formula & space group & theory & E$_f$ [eV/atom] & measured \\
\hline
lithium hexatitanate & C2/m, #12 & DFT-r2SCAN & -3.17 & - \\
sodium trititanate & P2$_1$/m, #11 & DFT-r2SCAN & -3.02 & formation enthalpy -850 kcal/mol (298 K) \\
Y$_3$Te$_2$ & Pnma, #62 & DFT-r2SCAN & -1.25 & - \\
Zr2Nb2Rh & I4/mmm & DFT-PBEsol & -0.35 & - \\
Cu$_3$POSe$_3$ & Cm, #8 & DFT-HSE06 & -0.48 & - \\
SrAu4Zn6 & P-6m2 & DFT-r2SCAN & -0.37 & - \\
MgCoF6 & R-3 & DFT-HSE06 & -2.46 & - \\
Th$_3$Te$_4$ & Cmmm, #65 & DFT-r2SCAN & -1.33 & - \\
Sc$_4$Zn$_3$Ga & R-3m, #166 & DFT-r2SCAN & -0.49 & - \\
Pt$_5$AlSb & P4/mmm, #123 & DFT-r2SCAN & -0.57 & - \\
ordered Hg$_{0.8}$Zn$_{0.2}$Te & R3m, #160 & HSE06+D3 & -0.25 & - \\
La3As2Se & Immm & r2SCAN+rVV10 & -2.04 & - \\